First-principles data

Br1 F1 Rb2 in No. 127 (+1% axial strain in the [100] direction) was studied in r²SCAN, where its energy relative to the unstrained structure equals 0.253 meV/atom and its uniaxial stress (tension positive) equals 0.267 GPa.

Within PET-OMAD-S (machine-learned potential), In1 N2 Sc1 in No. 166 (-2.4% (0001) biaxial strain) is found to have an energy relative to the unstrained structure of 18.73 meV/atom and an average of the two in-plane principal stresses (tension taken as positive) of -10.83 GPa.

Al3 N8 V3 in No. 6 (+1.5% (100) biaxial strain) was studied in SevenNet-l3i5 (machine-learned potential), where its energy relative to the unstrained structure equals 3.363 meV/atom and its average of the two in-plane principal stresses (tension taken as positive) equals 2.953 GPa.

C4 Si3 Sn1 in No. 215 (+0.5% axial strain in the [111] direction) was studied in PET-MAD-S 1.6 (machine-learned potential), where its energy relative to the unstrained structure equals 0.394 meV/atom and its uniaxial stress (tension positive) equals 2.200 GPa.